DFT results

At the r2SCAN level, TaBe2 (space group Fd-3m) shows a bulk modulus of 174 GPa.
According to PBE, AcB6 (space group Pm-3m) (no spin) has a bulk modulus of 174 GPa.
According to r2SCAN, TiTaGaC (space group R3m) has a bulk modulus of 183 GPa.
At the PBE level, Ru3ReTa4 (space group Im-3m) shows a bulk modulus of 260 GPa.
According to r2SCAN+rVV10, Tl3SbS3 (space group R3m) has a bulk modulus of 25 GPa.
According to r2SCAN+rVV10, WLi2KO3F3 (space group Immm) has a bulk modulus of 55 GPa.
At the r2SCAN level, Ru2Cr2C (space group P6_3/mmc) shows a bulk modulus of 228 GPa.
According to r2SCAN, Sr3V2O8 (space group R-3m) has a bulk modulus of 91 GPa.
According to r2SCAN, BeNiTi2P2 (space group Pmn2_1) has a bulk modulus of 180 GPa.
According to PBE, ordered K0.5Na0.5Br (space group R-3m) has a bulk modulus of 16 GPa.
According to r2SCAN, EuIr4B4 (space group P42/n) has a bulk modulus of 237 GPa.
According to r2SCAN, Au2Ni3Hf (space group Pmn2_1) has a bulk modulus of 194 GPa.
According to r2SCAN, Ga2Ru2Ca3Si4 (space group Immm) has a bulk modulus of 90 GPa.
According to r2SCAN+rVV10, Cs2ZnPdF6 (space group Fm-3m) has a bulk modulus of 81 GPa.
At the r2SCAN level, AlYF6 (space group R-3) shows a bulk modulus of 11 GPa.
At the r2SCAN level, AlGeSbO6 (space group P312) shows a bulk modulus of 215 GPa.